Simulation summary

Within HSE, orthorhombic HfSi2GeO8 (Cmm2) (P = 3 GPa) is found to have a theoretical smallest direct gap of 4.728 eV. Within revM11, rhombohedral Rb2AuF (R-3m) is found to have a theoretical smallest direct gap of 7.265 eV.